ortho-II Cu6Y2Ba4O13 by HSE → largest unsigned sphere-projected magnetic moment among copper sites 0.68 Bohr magnetons